DFT results

compound  space group  system  functional  remark  CBM depth below vacuum [eV]
CoSeBr  C2/m  sheet, 4 layers  mBEEF  -  4.76
CaTl2Br4 (calcium thallium bromide)  C2/m, #12  (100) surface plane, 12.2-Å-thick slab  sX-LDA  -  2.93
SrMgGe (strontium magnesium germanide)  Pnma, #62  (100) surface plane, 7.8-Å-thick slab  r²SCAN  -  3.29
TiVO4 (titanium vanadium oxide)  -  (110) film, film thickness ca. 14 Å, Miller indices {112} in the underlying tetragonal lattice, Se substitution at the outermost O positions  r²SCAN  doubtful: the cell isn't fully relaxed  5.31
Pb2CdSnSe4 (lead cadmium tin selenide)  R3m, #160  (11-20) surface plane, 8.4-Å-thick slab  SG4  -  3.54
RbGeF2Cl  P21/m, #11  (010) surface plane, 12.0-Å-thick slab  vdW-DF-C09  -  2.16
MgCd2S3 (magnesium cadmium sulfide)  Cmc21, #36  (100) surface plane, 18.4-Å-thick slab  r²SCAN+D3(BJ)  -  4.01
Ca2AlNbO6 (calcium aluminum niobium oxide)  P21/c, #14  (010) surface plane, 10.8-Å-thick slab  r²SCAN+D3(BJ)  -  2.98
Ba4PBiO  I4mm, #107  (100) surface plane, 10.2-Å-thick slab  PBEsol  -  1.58
RbHg2InTe4 (rubidium mercury indium telluride)  I222, #23  (010) surface plane, 13.2-Å-thick slab  HISS+SOC  -  3.58
LaYAsSb  R3m  (11-20) surface, 6.5 Å film  r²SCAN  -  3.58
SrGaSiH  P3m1  (11-20) surface, 8.3 Å film  HSE12  -  3.13